{"compound": "SiO₂ on (001) silicon under 1.5% in-plane biaxial compression", "system": "Si atom (bonded to 4 O at 1.53 to 1.68 Å; 1.5 Å from the defect's centre; 4.0 Å into the amorphous SiO2 from the interface) at an O dangling bond (backed by one Si) (charge -1; 5.4 Å into the amorphous SiO2 from the interface) in a stack", "method": "PBEsol ΔSCF on HSE06 geometries", "remark": "atoms' shifts narrowly missed their lab check; one small model of the interface; the frozen core made Si's shifts 12% too large in test molecules", "Si 2p BE shift vs. the same atom without the defect [eV]": -2.61, "initial-state component of the Si 2p CLS vs. the same atom in the defect-free cell [eV]": -2.52, "final-state relaxation contribution to the Si 2p BE shift vs. the same atom with no defect [eV]": -0.09}
{"compound": "initially bare Pd(111), after adsorbing 22.9 O per nm²", "system": "removal of one surface atom as Pd(g), 0.79 nm² cell", "method": "RPBE//r2SCAN+rVV10", "remark": "not checked against measurements; a rebuilt layer, which a real surface needn't reach; an upper bound; its electronic state is in doubt; r2SCAN+rVV10's magnetism here may be an artefact", "minimum removal energy over the sites sampled, any ligands coming from the surface [eV]": 3.22}
{"compound": "amorphous multicomponent oxide with In, Ga and Zn cations in a mole ratio of 3:2:1", "system": "O atom (bonded to 1 In, 1 Ga and 1 Zn; 3.52 Å from the defect) at an O vacancy (charge +2; the missing O was bonded to 1 In, 2 Ga and 1 Zn; nearest metals In at 2.3 Å, Zn at 2.4 Å, Ga at 2.6 Å, Ga at 2.7 Å and Ga at 3.1 Å)", "method": "r2SCAN", "remark": "not checked against measurements; a learned potential made the glass; without the cell's charged background, about 0.2 eV higher per unit of positive charge; with the core hole its sign may differ", "O 1s BE shift (initial state only) vs. mean O BE of the defect-free film [eV]": -0.30, "change in the atom's initial-state O 1s binding energy on introducing the defect [eV]": -0.13}
{"compound": "Si DB with Si_2O backbonding near the Al₂O₃/Si(001) interface", "system": "0.6 Å into the Si from interface 2, the lower (001) face of Si against Al2O3, total charge 0, reaction: Si• + H2 → Si-H + H", "method": "HISS", "remark": "one path at one site in one model; the same calculation in HSE06 missed its lab check", "reaction energy from isolated reactants to isolated products [eV]": 0.95}
{"compound": "corundum (Al₂O₃)", "system": "germanium-carbon pair (GeAl–CO), most stable configuration of each charge state", "method": "DD-r2SCAN", "remark": "not checked against measurements", "lowest principal value of the elastic dipole tensor for q = -1, EF = E_VBM (positive = expansive) [eV]": 7.6, "middle of the three eigenvalues of the elastic dipole P, charge state q = -1, Fermi level pinned at the VBM, P > 0 for expansion [eV]": 17.5, "P_max(q = -1, EF = E_VBM), largest eigenvalue of the elastic dipole tensor (positive = expansion) [eV]": 20.9}
{"compound": "β-Ga₂O₃", "space_group": "C2/m", "system": "vacancy-nitrogen pair (VGa–NO), Ga site with 4 O neighbours at a mean 1.84 Å and O site with 3 Ga neighbours at a mean 1.91 Å, magnetic moment 1 μ_B at q = +3 and 0 μ_B at q = +2, metastable configuration at q = +2", "method": "DD-r2SCAN", "remark": "one charge is never the lowest (negative U); the same atoms are lower as another defect; it has rearranged away from the named sites; such barriers missed their lab check, and real ones can be far lower", "classical activation energy for electron capture at charge +3, from the CC diagram [eV]": 0.11, "Marcus-theory energy barrier to electron capture, initial charge +3 [eV]": 0.10}
{"compound": "a-Si:H with 10 at.% H (H₁₂Si₁₀₈ model)", "system": "reaction Si-H + HBr → Si-Br + H2 of one molecule with one Si-H bond, attack on Si at one representative 1.5 Å bond, its nearest-neighbour distances being 1.50 Å to H and 2.33, 2.35 and 2.48 Å to Si, with the outgoing H attached to 1 Si", "method": "transition-state theory on r2SCAN+rVV10", "remark": "not checked against measurements; a learned potential made the glass; no tunnelling or back reaction", "log10 of the frequency factor in s⁻¹ at 25 °C, zero-point term included": 12.8, "lg k at 400 °C (rate constant k in s⁻¹, reactant molecule already beside the bond)": 12.5, "log10 of the frequency factor in s⁻¹ at 400 °C, zero-point term included": 12.9, "lg k at 900 °C (rate constant k in s⁻¹, reactant molecule already beside the bond)": 12.7, "log10 of the frequency factor in s⁻¹ at 900 °C, zero-point term included": 13.0}
{"compound": "the aqueous cleavage of the Ge-Si bond of Ge(SiH3)2(OH)-SiH3 (a cluster model of SiGe) by water (helped by NH3)", "system": "3 further explicit waters, etchant at 1 mol/L, associative path", "method": "ωB97M-V/C-PCM//B3LYP-D4", "remark": "this method missed its lab check", "reactant-complex free energy at 25 °C, referenced to the free reactants [kJ/mol]": 19.7, "relative Gibbs energy of intermediate 1 (adduct, 25 °C, separated reactants = 0) [kJ/mol]": 53.8, "Gibbs free energy change at 25 °C from the separated reactants to the second intermediate, with the bond broken and a new group bonded to the central atom [kJ/mol]": 125.4, "Gibbs free energy of TS3 (H transfer) relative to the separated reactants at 25 °C [kJ/mol]": 130.1, "Gibbs free energy of the product complex relative to the separated reactants at 25 °C [kJ/mol]": 2.8}
{"compound": "SiH(ads) on Mo₃Si(110) with Si termination and a precoverage of 14.8 Si/nm²", "system": "1.35 nm² surface supercell", "method": "rev-vdW-DF2", "remark": "an adsorbed state may be short-lived; the layer has a lower arrangement that the search missed", "adsorbate net charge from Bader charge analysis [e]": -0.03, "change in surface work function after adsorption [eV]": -0.11, "highest harmonic wavenumber of the adsorbate [cm⁻¹]": 2061}
{"compound": "aqueous-phase oxidation of GeH(OH)₂-SiH₃ (a model cluster for SiGe) with H₂O₂ at the Ge-Si bond", "system": "3 further explicit waters, etchant at 1 mol/L, a second alternative to the lowest path found, multistep oxidation", "method": "LC-ωPBE-D3(BJ)/SMD//B3LYP-D4", "remark": "this method missed its lab check; rough, as a constrained structure stands in for a saddle; ωB97M-V's barriers for Ge and SiGe are far above those from measured etch rates", "activation free energy at 25 °C (largest rise from the reactants or any earlier minimum) [kJ/mol]": 118.9}
{"compound": "Si", "system": "manganese-gold pair (Mnᵢ–Au_Si), μ_tot(q = 0) = 4 μB, μ_tot(q = -1) = 5 μB", "method": "r2SCAN", "remark": "the carrier changes its orbital on the way; from an extrapolated curve; such barriers missed their lab check, and real ones can be far lower", "classical barrier for hole capture at charge state -1 (configuration-coordinate diagram) [eV]": 1.78}
{"compound": "F-43m 3C-SiC with Se impurities filling 3.12% of the C sites (N_Se = 1.5×10²¹ cm⁻³)", "system": "periodic charge-neutral doping, pristine r2SCAN lattice constants, SOC not included", "method": "TASK on r2SCAN geometries", "remark": "not checked against measurements", "calculated bandgap of the undoped material [eV]": 1.990}
{"compound": "InSb (F-43m) with C on 6.25% of the Sb sites (9.0×10²⁰ cm⁻³)", "system": "periodic array of neutral dopants, at the undoped r2SCAN+rVV10 lattice, no spin-orbit coupling", "method": "LAK on r2SCAN geometries", "remark": "the same calculation in HSE06 missed its lab check", "absorption-edge blueshift of the pristine host in the rigid-band approximation (RBA) at equivalent hole doping [eV]": 0.600, "optical m* (undoped host, RBA, same hole density p) [m₀]": 0.405, "unscreened free-carrier plasma energy from rigid emptying of the undoped host's valence bands to the same hole concentration [eV]": 1.75}
{"compound": "hydroxylated anatase TiO₂(001) with 4.7 terminal OH/nm²", "system": "reaction O-H* + Ti(NEt2)4 → O-Ti(NEt2)3* + HNEt2 (first ligand exchange), surface cell area 1.28 nm²", "method": "RPBE//r2SCAN+rVV10", "remark": "r2SCAN+rVV10 missed its lab check on barriers; a barrierless path may exist; a higher saddle may lie on the way; a lower path may exist; crowded by its periodic images; no saddle was found", "ΔE‡ (from the start of the path) [eV]": -0.48, "energetic span of the reaction path, desorption included (largest rise from any state to a later one) [eV]": 0.92}
{"compound": "zincblende ZnS(110) surface with one H₂S adsorbed per surface Zn atom and 1/3 of the molecules dissociated to SH + H", "system": "band of the wag of SH2 bonded to Zn (mixed with the rock of SH2 bonded to Zn; the higher in wavenumber of 2 such; 2 modes per cell) at the reacting site before the step S-H* + MoO2Cl2 → S-MoO2Cl* + HCl, 1.2 nm² supercell", "method": "r2SCAN+rVV10", "intensity-weighted average harmonic wavenumber [cm⁻¹]": 637, "harmonic vibrational frequency upon H-to-D isotopic substitution [cm⁻¹]": 459}
{"compound": "N on O's site in amorphous Ga-Zn oxide (Ga:Zn = 1:1)", "system": "at an O site originally bonded to Ga at 1.85 Å, Ga at 1.89 Å, Zn at 1.97 Å", "method": "r2SCAN", "remark": "a learned potential made the glass; not checked against measurements, and a related check on crystals missed; a single hole may be bound too weakly; one site in one model; includes a lasting rearrangement of the glass", "correlation energy U [eV]": 0.29}
{"compound": "Rh(111) (clean surface)", "system": "F atom (bonded to S, and to Rh of the surface; one of 2 alike) of intact adsorbed SF4, θ = 1.01 nm⁻²", "method": "PBEsol ΔSCF on r2SCAN+rVV10 geometries", "remark": "not checked against measurements", "EB(F 1s) plus adsorbate-free surface work function, minus EB of F bonded to S in gaseous SF₄ (F–S 1.66 Å) [eV]": -3.58}
{"compound": "N replacing O near the interface of an amorphous HfO₂ layer on amorphous InGaZn₄O₇", "system": "z = 2.8 Å into a-HfO₂ (z = 0 at interface 2), bonding neighbors: 3 Hf, 1 Zn", "method": "HSE06", "remark": "one site in one model; this method missed its lab check", "isotropic HFCC (14N) of the atom with the largest spin population, charge state +4 [MHz]": 40.9}
{"compound": "interstitial oxygen near the interface between amorphous HfO₂ and the underlying amorphous InGaZnO₄", "system": "0.0 Å into the amorphous HfO2 from interface 1, bonded to 2 O at charge +2, bonded to 1 Ga + 1 Hf + 1 Zn at charge -2, Fermi level at the VBM of amorphous InGaZnO4, against O2 molecules", "method": "HISS", "remark": "one site in one model; its depth differs with its charge; not checked against measurements", "formation energy (q = +2) [eV]": -2.48}
{"compound": "o-HfO₂", "space_group": "Pca2₁", "system": "tantalum at the hafnium position (TaHf), charge 0, spin 1/2, about C1 symmetry, nucleus: Hf with 7 O at 2.04 to 2.23 Å, 3.5 Å from the atom with the most spin", "method": "r2SCAN on HSE06 geometries", "remark": "hardly checked against measurements for such a metal; the electron may be partly the host's own; the isotropic part lacks core polarization", "¹⁷⁷Hf isotropic hyperfine parameter a_iso [MHz]": 8.76, "axial part (A∥ − A_iso)/2 of the ¹⁷⁷Hf hyperfine tensor [MHz]": 0.25}
{"compound": "single interstitial Sb atom in a-Ta₂N", "system": "optimized from starting points in the largest free-volume pockets, avg. over sites", "method": "RPBE on r2SCAN geometries", "remark": "not checked against measurements; a learned potential made the glass; an estimate, as the glass settled further at some sites", "dissolution energy relative to bulk Sb [eV]": 0.76}
{"compound": "one N2 molecule on free-standing monolayer h-BN with a four-atom hole (one N and its three neighbours) whose 6 rim atoms each carry one H", "method": "HSE06-D3(BJ) on r2SCAN+rVV10 geometries", "remark": "r2SCAN+rVV10 missed its lab check on the few such cases measured", "physisorption energy E_phys (negative if exothermic) [eV]": -0.159}
{"compound": "MgO", "space_group": "Fm-3m", "system": "Sc on Mg's site next to a vacancy of Mg, charge +1, spin 1, about C2v symmetry, nucleus: O with 5 Mg at 2.12 to 2.23 Å, with the most spin, mean of 2 alike", "method": "r2SCAN on HSE06 geometries", "remark": "HSE06, which gave the structure, may spread the hole too far; in a test radical the isotropic part was over 25% off the all-electron value", "¹⁷O A_iso [MHz]": -37.8, "¹⁷O anisotropic hfi parameter (A∥ − a)/2 [MHz]": -44.3}
{"compound": "SnF₄(001)", "system": "reaction Sn(HCOO)3* + F* + HCOOH(g) → Sn(HCOO)4* + HF(g) at a top Sn atom (originally bonded to 6 F), surface unit cell of 1.65 nm²", "method": "ωB97M-V//r2SCAN+rVV10", "remark": "not checked against measurements; a state may be metastable", "ligand uptake energy (negative = exothermic) [eV]": -0.17}